Simulation summary

When AlGaPAs (R3m) (1 + 1 superlattice) is calculated with WC, the cell volume per atom is 22 Å^3/atom.

When Al1 C4 Cr1 Ta2 Ti4 (P$\bar{6}$m2) (SL with (m, n) = (1, 1)) is calculated with PBE, the D(E) averaged from about 0.4 eV below to about 0.4 eV above E$_{F}$ is 0.442 states/eV per atom, the spin polarization P close to the Fermi level is 5.55 % and the maximum atom-resolved spin moment is 2.581 Bohr magnetons.

We ran PBEsol+D3 on a sheet of SbGaSe2Te (two layers, turned 180°, Se over Se) and found that its D(E) averaged from about 0.2 eV below to about 0.2 eV above E$_{F}$ is 0.149 states/eV per atom.

When TiSiGe2 (P-4m2) is calculated with PBE, the cell volume per atom is 24 Å^3/atom.

When Hf2 Li4 Ta1 V1 (Pmm2) (SL with (m, n) = (2, 2)) is calculated with PBE, the cell volume per atom is 19 Å^3/atom.

We ran HSE06@PBE on Cd1 Cl1 H1 O1 (P6$_{3}$mc) and found that its calculated electronic band gap is 3.9 eV.

We ran r²SCAN on a sheet of Mo1 Se1 Te1 (remark: doubtful) and found that its ionisation energy is 5.7 eV.

We ran PBEsol on Nb1 Pd1 Si3 Ti2 V1 (Pmmm) (SL with (m, n) = (2, 2)) and found that its cell volume per atom is 14 Å^3/atom.